* LiIO3 (Pna21): DFT (PBE) ΔE$_{f}$ -0.93 eV/atom [experimental value: LiIO3 (P63): formation enthalpy = -120.31 kcal/mol, or -1.0434 eV/atom (298 K)]
* Fe$_{2}$OCl$_{4}$ (C2/m): r2SCAN+rVV10 volume 20.5 Å³/atom